First-principles data

Compound & Symmetry & System & Method & Result \\
\hline
Nb6IrSn & No. 200 & - & LDA & computed band gap 0.0 eV \\
tungsten sulfoselenide & No. 187 & superlattice, 2/2 stacking & r2SCAN+D3(BJ) & mean lattice thermal conductivity at 300 K 72.16 W/(m K); lattice thermal conductivity across the c axis at 300 K 107.3 W/(m K); mean lattice thermal conductivity at 300 K with a single isotope of each element 88.14 W/(m K) \\
Zn3In & No. 166 & - & HSE06 & computed band gap 0.0 eV \\
Ti6GaO & No. 148 & - & LAK & volume 16 Å³/atom \\